First-principles data

Q: What does ωB97X-D3(BJ) give for the gas-phase conversion of TaH3F2 to TaH4F via protonolysis by H2 with release of HF?
A: The length of the new tantalum–hydrogen bond in the first reaction product is 1.76 angstrom, the Mayer bond order between the newly bonded Ta and H atoms in the first product is 0.97, the charge on Ta in the first product from Hirshfeld population analysis is 0.68 e, the H-F distance (new bond, second product) is 0.93 angstrom and the second-product Mayer bond order for the newly created H–F bond is 0.97.

Task: estimate the ωB97X-D3(BJ) result for the transition state of the gas-phase protolysis TaH3Cp2 + PH3 → TaH2(PH2)Cp2 + H2 (singlet path).
Answer: Ta-H distance (breaking bond) 1.87 angstrom, Ta-H Mayer bond order (breaking bond) 0.48, H-P distance (breaking bond) 1.80 angstrom, H-P Mayer bond order (breaking bond) 0.30, Ta···P separation in the nascent bond 2.87 angstrom and MBO(Ta···P) for the bond being formed 0.64